DFT results

Compound	System	Theory	Remark	Result
elementary step BH2N(C(CH3)(NCH(CH3)2))(CH(CH3)2)* → BHN(C(CH3)(NCH(CH3)2))(CH(CH3)2)* + H* over Cu(111)	-	RPBE//rev-vdW-DF2	the reactant is unbound in this method, so this means little	activation barrier from the adsorbed reactant 0.54 eV
reaction Ti(CH3CH(CH3)O)3(CH3C(CH3)O)* → Ti(CH3CH(CH3)O)3* + CH3C(CH3)O* on N/Ti-terminated TiN(100)	-	r²SCAN+rVV10//rev-vdW-DF2	the same calculation in rev-vdW-DF2 missed its lab check	activation barrier from the adsorbed reactant 1.95 eV
cleavage of hydrogen from surface-bound SiHCl2, with SiCl2 and H both staying adsorbed, on NiSi2(111) terminated by silicon	-	optB88-vdW//rev-vdW-DF2	the same calculation in rev-vdW-DF2 missed its lab check	activation barrier from the adsorbed reactant 0.96 eV
reaction Ti(CH3CH(CH2)CH3)CpCl2* → TiCpCl2* + CH3CH(CH2)CH3* on Al-terminated Al3Ti(110)	-	rev-vdW-DF2	this method missed its lab check; the saddle is mainly another motion than the bond's breaking	activation barrier from the adsorbed reactant 0.73 eV
the reaction Mo(N(CH3)2)4* → Mo(N(CH3)2)3* + N(CH3)2* on Mo(110)	-	r²SCAN+rVV10//rev-vdW-DF2	the same calculation in rev-vdW-DF2 missed its lab check	activation barrier from the adsorbed reactant 0.05 eV; energy of the transition state relative to the gas-phase reactant -4.35 eV
*CH3CH2OH → *CH3CH2O + *H over W(110)	-	r²SCAN+rVV10//rev-vdW-DF2	the same calculation in rev-vdW-DF2 missed its lab check	activation barrier from the adsorbed reactant 0.31 eV; energy of the transition state relative to the gas-phase reactant -0.83 eV
the reaction CF3CHO* → CF3CO* + H* on Ru(0001)	-	RPBE//rev-vdW-DF2	-	activation barrier from the adsorbed reactant 0.21 eV; energy of the transition state relative to the gas-phase reactant -0.23 eV
the reaction Ni(iPr-amd)* → Ni* + iPr-amd* on Ni/Si-terminated NiSi(111)	iPr-amd: N,N'-diisopropylacetamidinate	r²SCAN+rVV10//rev-vdW-DF2	the same calculation in rev-vdW-DF2 missed its lab check; DFT didn't follow the whole path	activation barrier from the adsorbed reactant 1.36 eV